Calculated properties

crystal, case, method, remark, result
C2H5 adsorbed on N-terminated ε-TaN(10-11), -, optB88-vdW//rev-vdW-DF2, the same calculation in rev-vdW-DF2 missed its lab check, formation energy w.r.t. CH4(g) + H2(g) 0.11 eV
cyclo-CCHCHCHCH_ads at the Ru(10-15) surface, -, rev-vdW-DF2, this method missed its lab check, formation energy w.r.t. CH4(g) + H2(g) 3.63 eV
interstitial molecular H2 in amorphous indium zinc oxide (In:Zn = 1:2), "mean over sites beside voids, Fermi level at the conduction band minimum, against H2 gas", hybrid DFT (HSE06), a learned potential made the glass; not checked against measurements, "defect formation energy ΔE_f (charge state 0, H2 not dissociated) 0.38 eV"
SiHI2 adsorbed on C54-TiSi2(111) with Si termination, -, optB88-vdW//rev-vdW-DF2, the same calculation in rev-vdW-DF2 missed its lab check, "formation energy (gas-phase references: HI, SiH4, H2) -2.49 eV"
single Cl-for-O substitution in amorphous-phase InGaZnO4, "at an O site originally bonded to Ga at 1.90 Å, Zn at 2.13 Å, In at 2.18 Å, In at 2.25 Å, Fermi level at the conduction band minimum, against ½Cl2 and ½O2", HISS, "a learned potential made the glass; not checked against measurements; one site in one model; the ion has left its site, so it's more like an interstitial near a neutral vacancy; includes a lasting rearrangement of the glass", E_f (q = -1) 2.91 eV
CHCHCCH adsorbate on Rh(111), -, optB88-vdW//rev-vdW-DF2, the same calculation in rev-vdW-DF2 missed its lab check, formation energy w.r.t. CH4(g) + H2(g) 3.95 eV
CHC adsorbate on Ir(111), -, optB88-vdW//rev-vdW-DF2, the same calculation in rev-vdW-DF2 missed its lab check, formation energy w.r.t. CH4(g) + H2(g) 2.62 eV
CH3NCH on Al-terminated θ-CuAl2(001), -, RPBE//rev-vdW-DF2, the same calculation in rev-vdW-DF2 missed its lab check, "formation energy (gas-phase references: CH4, NH3, H2) 2.45 eV"
CF3C(O)2CHC(O)CF2O adsorbate on Cu(111), -, RPBE//rev-vdW-DF2, the same calculation in rev-vdW-DF2 missed its lab check, "reaction energy of formation from gaseous H2O, CH4, HF and H2 14.19 eV"
SiH2OH adsorbed on Si-terminated tetragonal WSi2(112), -, r²SCAN+rVV10//rev-vdW-DF2, "the same calculation in rev-vdW-DF2 missed its lab check; some starts fell apart, so it may be short-lived", "formation energy (gas-phase references: H2O, SiH4, H2) -1.91 eV"
adsorbed AlH2(N(CH3)3) on Al3Ta(110) with Al termination, -, RPBE//rev-vdW-DF2, the same calculation in rev-vdW-DF2 missed its lab check, "E_f (vs. Al(s), CH4(g), NH3(g), H2(g)) 2.77 eV"
CHCHCHCHCO adsorbed on Co(0001), -, optB88-vdW//rev-vdW-DF2, the same calculation in rev-vdW-DF2 missed its lab check, "formation energy (gas-phase references: CH4, H2O, H2) 5.27 eV"
"N vacancy near the Si3N4/Al0.25Ga0.75N interface, polar faces of Al0.25Ga0.75N", "5.3 Å into the amorphous Si3N4 from interface 2, the N face, (000-1), of Al0.25Ga0.75N against Si3N4, at a site bonded to 3 Si, Fermi level at the VBM of Al0.25Ga0.75N, against N2 molecules", HISS, one site in one model; includes a wider rearrangement of the stack; not converged with the cell's size; not checked against measurements, E_f (q = +3) -6.86 eV
cyclo-CH2CH2CH2CH2CH2CH_ads at the Ni(111) surface, -, r²SCAN+rVV10//rev-vdW-DF2, the same calculation in rev-vdW-DF2 missed its lab check, formation energy w.r.t. CH4(g) + H2(g) 4.49 eV
SiHI2 on the Si-terminated tetragonal MoSi2(112) surface at an initial Mo coverage of 19.4 atoms/nm², 1.24 nm² cell, rev-vdW-DF2, this method missed its lab check on clean surfaces; an adsorbed state may be short-lived, "formation energy (gas-phase references: HI, SiH4, H2) -4.74 eV"
cyclo-CCCH2CCHCHCHCH/IrAl(110) (Al/Ir termination), -, RPBE//rev-vdW-DF2, the same calculation in rev-vdW-DF2 missed its lab check, formation energy w.r.t. CH4(g) + H2(g) 12.16 eV